Calculated properties

Compound, Symmetry, Method, Remark, Excess enthalpy over a mechanical mixture of P21/m TiPtCu2 and P21/m TiPtCo2 [meV atom⁻¹]
TiPtCoCu, P21/m, r2SCAN, doubtful: the cell and its end members may not have kept one structure, 77.84